Simulation summary

Pd8InSb2 in C2/m by DFT-r2SCAN -> average partial charge on palladium by Bader partitioning -0.25 e, average partial charge on indium by Bader partitioning 0.79 e, average partial charge on antimony by Bader partitioning 0.62 e
Sr2Rh4PdSb3 in P-4m2 by DFT-r2SCAN -> average volume of strontium atoms by Bader partitioning 18.2 Å3, average volume of rhodium atoms by Bader partitioning 21.5 Å3, average volume of palladium atoms by Bader partitioning 19.8 Å3, average volume of antimony atoms by Bader partitioning 23.3 Å3